Simulation summary

| compound | symmetry | case | theory | remark | result | experiment |
|---|---|---|---|---|---|---|
| NiCoMnTe3 | P21/m | - | r²SCAN+rVV10 | - | electronic density of states N(E_F) with SO coupling 0.39 per eV per atom | - |
| Cd2Mn3O8 | C2/m | (110) surface, ending in O over O and Cd | r²SCAN+U | - | occupied surface-state level above the bulk VBM 0.33 eV; energy of the lowest unoccupied surface state below the CBM 0.26 eV; scalar surface stress ½ Tr f (positive if tensile) 1.2 N/m | - |
| V-Mn-Ga compound V6MnGa | No. 200 | (110) facet, terminated by 2 V over MnGa | DFT-r2SCAN | - | electron work function 4.04 eV | - |
| pectolite (NaCa2Si3O8(OH)) | - | Vac_H defect | DFT-HSE06 | - | (0/+1) level relative to the valence band maximum 0.77 eV; (0/+1) level's depth below the conduction band minimum 5.99 eV; (-1/0) level relative to the valence band maximum 1.67 eV; (-1/0) level's depth below the conduction band minimum 5.09 eV | - |
| Sr-Au-In compound SrAuIn | No. 62 | Vac_Au^{×} defect, Au-rich | DFT-r2SCAN | - | defect formation energy 1.74 eV | - |
| R-Nb2O5 | - | F_O defect, crystallographic site 4i, (x, y, z) = (0.15, 0, 0.51) | DD-RSH-CAM | further charges may be stable | zero-phonon line (ZPL) for hole capture at q = 0 4.34 eV; Franck–Condon shift for hole capture at charge 0 0.89 eV; ⟨ħω⟩ (h⁺ capture, initial q = 0) 101 meV; Huang–Rhys factor (lower bound) for hole capture in the 0 charge state 8.8; classical NMP hole-capture barrier (initial charge state 0) 3.34 eV; emission peak energy for radiative hole capture in charge state 0 3.45 eV | - |
| (101) chalcopyrite MgSnSb2 surface | - | terminated by a half layer of Sb over Mg, Sb and Sn, from the bulk band edges | r²SCAN+rVV10 | - | ionization potential (IP) 4.51 eV | - |
| (11-2) O5 Pd1 Te2 surface | No. 15 | terminated by O over O and O | r²SCAN+rVV10 | - | outward relaxation of surface O atoms relative to the slab center -1.39 Å | - |
| Cu0.875Ag0.125AlSe2 | No. 122 | random solid solution | DFT-r2SCAN | - | ΔE_f -0.75 eV per atom | - |
| B6 Ba7 O18 Zr1 | No. 148 | Ho_Ba defect, site 3a: 0 0 0 | DFT-HSE06 | further charges may be stable; 4f levels left out | (0/+1) level relative to the valence band maximum 5.11 eV; (0/+1) level's depth below the conduction band minimum 0.63 eV | - |
| Co-Ir compound Co13Ir2 | No. 2 | (1-21) facet, terminated by Co13Ir2 over Co13Ir2 | DFT-r2SCAN | - | electron work function 5.13 eV | - |
| (111) half-Heusler YNiBi surface | - | terminated by Bi over Ni, from the bulk band edges | DFT-HSE06 | - | ionization potential (IP) 4.76 eV | - |
| α-SnS | No. 62 | Nd on the Sn site | DFT-HSE06 | further charges may be stable; 4f levels left out | (0/+1) level relative to the valence band maximum 1.18 eV; (0/+1) level's depth below the conduction band minimum 0.00 eV | - |
| WO3 (tungsten oxide) | No. 19 | (100) facet, terminated by W over O, from the bulk band edges | DFT-r2SCAN | - | ionization potential (IP) 8.66 eV | - |
| HfO2 | Pca21 | La on Hf's site next to Sc on Hf's site | DFT-HSE06 | the host may rearrange around La_Hf–Sc_Hf(+2); shallow levels aren't counted | most positive stable charge state 2 e | - |
| bixbyite In2O3 | Ia-3 | C on O's site next to Hf on In's site | DFT-HSE06 | C_O–Hf_In(+2) has rearranged away from the named sites | binding energy of the complex (isolated defects minus complex) for C_O^{••} + Hf_In^{•} + e⁻ ⇌ (C_O-Hf_In)^{••} -0.49 eV | - |
| PtGa | P213 | (100) surface, ending in PtGa over PtGa | DFT-r2SCAN | - | surface energy γ 1.15 J m-2 | - |
| (100) Ba4 Na1 O12 Sb3 surface | No. 229 | terminated by a half layer of Ba4O2 over O | DFT-r2SCAN | - | occupied surface-state level above the bulk VBM 0.39 eV; scalar surface stress ½ Tr f (positive if tensile) 1.1 N/m | - |
| Mg2Zn3SeS4 | I-4m2 | (1110) surface, ending in Mg2Zn3SeS4 over Mg2Zn3SeS4, from the bulk band edges | DFT-r2SCAN | - | electron affinity χ 3.45 eV | - |
| Ca-La-Pd-Zn compound CaLaPdZn | No. 38 | (001) facet, terminated by Ca over Zn | DFT-r2SCAN | - | electron work function 2.88 eV | - |
| (0001) hexagonal close-packed Mg surface | - | terminated by Mg over Mg | DFT-r2SCAN | - | surface energy γ 0.61 J m-2 | Mg (P63/mmc): mean surface energy = 0.79 J/m² |
| galena (PbS) | Fm-3m | (210) surface, ending in PbS over PbS, from the bulk band edges | DFT-HSE06 | - | ionization potential (IP) 4.46 eV | PbS (Fm-3m): ionisation energy = 5 eV (photoemission threshold) |
| BaIrO2 (barium iridium oxide) | No. 63 | (001) facet, terminated by a half layer of Ir over BaO2 | DFT-r2SCAN | - | scalar surface stress ½ Tr f (positive if tensile) -0.8 N/m | - |
| Ag1 C6 F5 | No. 63 | H_i defect | DD-RSH-CAM | - | (0/+1) level relative to the valence band maximum 0.72 eV; (0/+1) level's depth below the conduction band minimum 5.12 eV; (-1/0) level relative to the valence band maximum 3.91 eV; (-1/0) level's depth below the conduction band minimum 1.93 eV | - |